Calculated properties

monoclinic HfO₂ (space group P2₁/c), C(O)-Ca(Hf), lowest-energy configuration for each charge state; r2SCAN (remark: the supercell may bias an open shell's anisotropy; not checked against measurements); rate of change of formation energy with (001) in-plane biaxial tensile strain at charge 0: -185 meV/%; dE_f/dε (uniaxial stress ∥ [100], tensile ε > 0, q = 0): -133 meV/%